Calculations on monoclinic Ti₄CoS₈ (C2/m) with r2SCAN yield a net moment of 0.12 μB per atom.

Calculations on tetragonal BiCoO3 (P4mm) with PBE yield a net moment of 0.00 μB per atom.

Calculations on tetragonal TcTlO₄ (I4₁/amd) with r2SCAN yield a net moment of 0.00 μB per atom.

Calculations on trigonal OsLiO₃ (P321) with r2SCAN yield a net moment of 0.00 μB per atom.

Calculations on tetragonal Os₂SrGe₂ (I4/mmm) with r2SCAN yield a net moment of 0.00 μB per atom.

Calculations on YTaC2 (R-3m) with PBE yield a net moment of 0.00 μB per atom.

Calculations on tetragonal Ga₂Ir₂Eu (I4/mmm) with r2SCAN yield a net moment of 1.41 μB per atom.

With r2SCAN, we obtain for monoclinic Na₃BO₃ (P2₁/m) a net moment of 0.00 μB per atom.

With r²SCAN+U, we obtain for hexagonal V₃FeO₉ (P6/mcc) a net moment of 0.00 μB per atom.

With PBE, we obtain for Cs6PtTe2 (Immm) a net moment of 0.00 μB per atom.

With r2SCAN, we obtain for rhombohedral Ta₂Hf₂ScN₄ (R3̄m) a net moment of 0.00 μB per atom.

Calculations on rhombohedral InMn₃O₅ (R3m) with r²SCAN+U yield a net moment of 0.00 μB per atom.

With HSE06, we obtain for trigonal Ga₂Dy₄Ba₉O₁₈ (P3̄) (remark: 4f moments left out) a net moment of 0.00 μB per atom.

With r2SCAN, we obtain for rhombohedral NiCuF₆ (R3̄) a net moment of 0.12 μB per atom.

Calculations on monoclinic LuRbSiO₄ (P2₁) with HSE06 yield a net moment of 0.00 μB per atom.

With r²SCAN+rVV10, we obtain for tetragonal RbCsSe (P4/mmm) a net moment of 0.00 μB per atom.

With r2SCAN, we obtain for monoclinic Th₉B₂C₄ (P2/m) a net moment of 0.00 μB per atom.

Calculations on tetragonal WTa₄C₅ (I4/m) with PBE yield a net moment of 0.00 μB per atom.

Calculations on BaTiS2 (P21/m) with r2SCAN yield a net moment of 0.00 μB per atom.

Calculations on rhombohedral Tm₄Pb₃O₉ (R3) with r2SCAN (remark: 4f moments left out) yield a net moment of 0.00 μB per atom.

Calculations on orthorhombic CrNiKF₆ (Imma) with r2SCAN yield a net moment of 0.11 μB per atom.

Calculations on tetragonal RhEuGe (I4₁md) with r2SCAN yield a net moment of 0.00 μB per atom.

Calculations on hexagonal CuAg₂Tl₃Te₃ (P6̄2m) with r²SCAN+rVV10 yield a net moment of 0.00 μB per atom.

Calculations on Pb2ZnTeO6 (C2/m) with r2SCAN yield a net moment of 0.00 μB per atom.

Calculations on PbAl2O4 (I-4) with PBE yield a net moment of 0.00 μB per atom.

Calculations on Tl2AgI3 (R-3) with r²SCAN+rVV10 yield a net moment of 0.00 μB per atom.

With r²SCAN+rVV10, we obtain for triclinic C₄H₆S₄ (P1̄) a net moment of 0.00 μB per atom.

With r2SCAN, we obtain for tetragonal BiAuSrBa (P4/nmm) a net moment of 0.00 μB per atom.

With r²SCAN+rVV10, we obtain for V4S3Br2 (P-3m1) a net moment of 0.00 μB per atom.

Calculations on tetragonal Zr₂CsN₃ (I4/mmm) with PBE yield a net moment of 0.00 μB per atom.

Calculations on rhombohedral Ni₃CuO₆ (R3) with r2SCAN yield a net moment of 0.10 μB per atom.

Calculations on tetragonal Ni₂Ta₂TiC₃ (I4/mmm) with r2SCAN yield a net moment of 0.00 μB per atom.